Computed values

## clean Cu(111) surface, surface Cu atom (bonded to H and 9 Cu, and to Si of the adsorbate; 0.1 Å above the adsorbate-free surface's top heavy atom; one of 2 alike) beside intact adsorbed SiH2Cl2, 1.14 nm⁻² coverage
RPBE ΔSCF on r2SCAN+rVV10 geometries results
remark: its lab check passed, but had no case like this
Cu 2p3/2 core-electron binding energy (CEBE) from E_F on a scale anchored to one measured line: 933.42 eV
XPS chemical shift of Cu 2p3/2 from the substrate component: 0.61 eV